compound	case	functional	remark	result
the aqueous cleavage of the Si-N bond of Si(NH2)3-NH2 (a cluster model of silicon nitride) by acid hydrolysis with H3O⁺	3 further explicit waters, etchant at 1 mol/L, an alternative to the lowest path found, associative path	ωB97M-V/C-PCM//B3LYP-D4	this method missed its lab check; ωB97M-V's Si-N barriers are far below those from measured etch rates	Gibbs energy barrier at 25 °C (largest rise from the reactants or any minimum reached first) 35.1 kJ/mol
amorphous HfO2 sandwiched between TaN(001) electrodes with 4.8 additional O atoms/nm²	Ta atom (bonded to 2 O at 1.91 to 2.06 Å and 4 N at 2.07 to 2.36 Å; 0.7 Å outside the electrode's outer plane) in a stack	PBEsol ΔSCF on r2SCAN geometries	atoms' shifts narrowly missed their lab check; one small model of the interface; the stack has a lower, rebuilt form	difference of the Ta 4f binding energy from that of gaseous TaF5 (the solid's counted from the Fermi level, and the gas's from the vacuum level) -10.21 eV; core-level Ta 4f binding-energy shift (relative to the mean line inside the electrode) 1.18 eV; initial-state part of the Ta 4f shift (relative to the mean line inside the electrode) 1.02 eV; final-state (screening) part of the Ta 4f shift (relative to the mean line inside the electrode) 0.16 eV
excess hydrogen atom in a-Ti35Si22N43	most stable position in a single cell, titanium neighbors at 1.82, 1.90 and 2.07 Å	r2SCAN meta-GGA	a learned potential made the glass	vibrational frequency of H in the fixed host (lowest of three modes) 773 cm⁻¹; vibrational frequency of H in the fixed host (middle of three modes) 1112 cm⁻¹; vibrational frequency of H in the fixed host (highest of three modes) 1584 cm⁻¹
gaseous RuCl2(OH)⁻	quintet, anion of: dichloro(hydroxo)ruthenium	ωB97X-D3(BJ)	-	zero-point energy 0.380 eV; lowest harmonic wavenumber 59 cm-1; highest harmonic wavenumber 3886 cm-1
gaseous Al(NCO)3	name: tris(isocyanato)aluminium	r2SCAN-D4//ωB97X-D3(BJ)	not checked against measurements	vertical ionization energy 10.11 eV; adiabatic ionization energy 10.30 eV; vertical electron affinity 0.32 eV; adiabatic electron affinity 1.59 eV; anion vertical detachment energy 2.89 eV
electron-induced dipolar dissociation of gaseous CFCl2 into Cl⁻ and CFCl⁺	-	PBE0-D3(BJ)//ωB97X-D3(BJ)	not checked against measurements	thermochemical threshold energy at 0 K 9.19 eV
two-atom system of uncharged Sc and Xe in free space	energies in the center-of-mass system, classical scattering by the repulsive branch of the lowest state identified	scalar-relativistic Hartree-Fock	not checked against measurements	momentum-transfer cross section (at 100 eV) 5.31 Å²; momentum-transfer cross section (at 300 eV) 3.07 Å²; momentum-transfer cross section (at 1000 eV) 1.51 Å²; momentum-transfer cross section (at 3000 eV) 0.752 Å²
Cl_O defect in a-In-Ga-Zn-O with a cation ratio of In:Ga:Zn = 1:1:2	in place of an O atom that was bonded to Zn at 1.97 and 2.07 Å and In at 2.13 and 2.29 Å, Fermi level at the bottom of the conduction band, with 1/2 Cl2 and 1/2 O2 as references	HSE06 (relaxed in HSE06)	a learned potential made the glass; not checked against measurements; one site in one model	formation energy (charge +1) 1.73 eV
gaseous SnF4(NMe3)⁺	doublet, in loosely held pieces, cation of: tetrafluoro(trimethylamine)tin	ωB97X-D3(BJ)	-	zero-point energy 3.495 eV
substrate-free HfO2 film with a thickness of 4 cation layers, cut parallel to the (010) plane of the polar Pca21 crystal	polar along c, both faces bare	LDA on r2SCAN+rVV10 geometries	not checked against measurements; it may have no barrier to the lower form; only metastable	surface energy (mean of both faces) 2.12 J/m²; energy relative to the bulk monoclinic (P21/c) phase 918.0 meV per cation; magnitude of the difference between its faces' vacuum levels 0.00 eV
Ni(CH2CHCH2)* ⟶ Ni(CH2CHCH)* + H* at the Ni-terminated (100) facet of δ-phase Ni2Si (lattice constants b < a < c)	-	rev-vdW-DF2	this method missed its lab check	activation barrier from the adsorbed reactant 0.77 eV
aqueous Sn–N bond cleavage by H2O in Sn(OH)3-NHSn(OH)3 (oxidized Sn nitride surface cluster)	neat H₂O, hydrolytic route, 3 added explicit H₂O	LC-ωPBE-D3(BJ)/SMD//B3LYP-D4	this method missed its lab check; the metal has fewer neighbors than in many solids, so may react far more easily than its film; the metal may hold too few waters; ωB97M-V's barriers on metals are below measured ones; forms with a further bridge, which can be much lower, were left out	Gibbs energy barrier at 25 °C (largest rise from the reactants or any minimum reached first) 53.1 kJ/mol; log10 of the Eyring rate per bond in s⁻¹ (25 °C, in pure water) 3.5